Simulation summary

| compound | symmetry | case | theory | remark | result | expt. |
|---|---|---|---|---|---|---|
| Bi2 K2 Li2 Sr1 | R3̄m | - | HSE06+D3 | - | heat of formation -0.7 eV per atom | - |
| Hf1 O4 Sn1 | Cmmm | - | Slack's formula on r2SCAN's elastic constants | - | lattice thermal conductivity estimated with the Slack equation at 300 K 18.4 W/m·K | - |
| Be3 Co1 Cu1 O5 | R3m | - | r2SCAN+U | - | net spin moment 0.0 Bohr magnetons per atom | - |
| Mo4 S7 | Pm | - | r2SCAN+rVV10 | - | net spin moment 0.0 Bohr magnetons per atom | - |
| Ga2HfS4 | P3m1 | (01-13) surface | r2SCAN+rVV10 | may be polar | γ_surf 0.8 J/m2 | - |
| (101) Ge1 O6 Si2 surface | C2/c | - | r²SCAN | - | VBM depth below vacuum 8.4 eV | - |
| Li2 Pt1 Si1 | F4̄3m | - | r²SCAN | - | modulus of elasticity in shear 52 GPa; E 136 GPa | - |
| B9 Br8 N9 Ni4 | P3m1 | - | r2SCAN+rVV10 | the magnetic order is undecided | net spin moment 0.3 Bohr magnetons per atom | - |
| Au1 Cs1 Si1 Te3 | P2₁3 | - | r2SCAN+rVV10 | - | modulus of elasticity in shear 8 GPa; E 20 GPa | - |
| Cu1 Hf2 S4 | Fd3̄m | - | r²SCAN | - | net spin moment 0.0 Bohr magnetons per atom | - |
| SrBi2O4 | C2/m | - | HSE | - | heat of formation -1.7 eV per atom | - |
| Au1 In1 Sb8 Zn2 | P2₁ | - | r²SCAN | - | net spin moment 0.0 Bohr magnetons per atom | - |
| CoV2O6 | Pbcn | - | r2SCAN+U | - | modulus of elasticity in shear 70 GPa; E 182 GPa | - |
| Ta1 W3 | P4/mmm | - | GGA-PBEsol | - | net spin moment 0.0 Bohr magnetons per atom | - |
| Er1 Na1 O2 | R3̄m | - | r²SCAN | 4f moments left out | net spin moment 0.0 Bohr magnetons per atom | - |
| Ag1 Au1 Se1 | Fddd | - | r2SCAN+D4 | - | calculated density 9.37 g/cm^3; DOS at the Fermi level 0.014 per eV per atom | - |
| Al1 Ga1 Os3 Si3 | P1̄ | - | HSE | - | calculated minimum direct band gap 1.16 eV | - |
| Sr₃Al₂O₆ (tristrontium aluminate) | R3c | temperature: 300 | r²SCAN | - | mean κ_lat at 300 K with no phonon–isotope scattering (r2SCAN phonon BTE) 1.05 W/m·K; four-phonon (4ph) share of scattering among the phonons responsible for heat transport at 300 K from the Peierls–Boltzmann equation in r2SCAN 17.2 %; MFP below which phonons contribute 50% of κ_lat at 300 K (r²SCAN, BTE) 13.3 nm | - |
| KCa3N12 | P6/mmm | - | r²SCAN | - | net spin moment 0.0 Bohr magnetons per atom | - |
| TaV3O6 | R3 | - | r2SCAN+U | - | largest atomic magnetic moment 2.07 μB; volume magnetization μ_0M 0.22 T; magnetic energy difference ΔE = E_other − E_FM (lowest-energy other order) -107 meV per magnetic atom | - |
| skutterudite-type NiSb₃ | - | - | r²SCAN | - | net spin moment 0.0 Bohr magnetons per atom | - |
| As2TeO8 | C2/m | temperature: 300 | Boltzmann equation in r2SCAN+rVV10 | - | average lattice thermal conductivity at 300 K from the Boltzmann transport equation with r2SCAN 15.81 W/m·K; κ_lat along the lowest-conductivity axis (T = 300 K, r2SCAN+rVV10) 2.64 W/m·K; r2SCAN Boltzmann-transport lattice thermal conductivity anisotropy (highest/lowest direction) at 300 K 8.84; mean phonon Γ/ω (r2SCAN+vdW, 300 K) 1.7 %; r2SCAN BTE coherent share of κ_lat at 300 K 2.00 % | - |
| Co1 Li1 O4 Si1 | C2 | - | r2SCAN+U | - | heat of formation -2.2 eV per atom | - |
| N1 P1 V3 | Cmcm | spin-orbit: if heavy | phonons alone in r2SCAN, at 300 K | - | phonon-limited electrical resistivity at 300 K (r2SCAN, including any spin-orbit correction) 65.34 μΩ-cm; electron MFP at 300 K (r²SCAN, incl. SOC correction if any) 2.0 nm | - |
| Sb₂Se₃ (antimony selenide) | Pnma | - | HSE06+D3 | - | calculated band gap 1.4 eV | band gap = 1.2 eV (orthorhombic) |
| SmY2Ta3O12 | P2/c | - | r²SCAN | 4f moments left out | net spin moment 0.0 Bohr magnetons per atom | - |
| I1 Na1 O6 Pb2 | Pa3̄ | - | r²SCAN | - | modulus of elasticity in shear 31 GPa; E 78 GPa | - |
| Sr2OBr2 | Ibam | (010) surface | r²SCAN | - | VBM depth below vacuum 5.5 eV | - |
| Mg2Hf2Te4IBr3 | P3m1 | - | r2SCAN+rVV10 | - | average volume per atom 30 Å^3/atom | - |
| Mg3Al4C4S | P63/mmc | - | Meep, on r2SCAN with the gap of HSE06 | - | metalens zone efficiency at 633 nm 69 % | - |
| La2 O4 | C2/m | - | an optimally tuned hybrid with spin-orbit coupling | - | calculated band gap 6.4 eV | - |
| Co3 Cu1 Ni2 Pt3 | C2 | - | r²SCAN | - | net spin moment 1.0 Bohr magnetons per atom | - |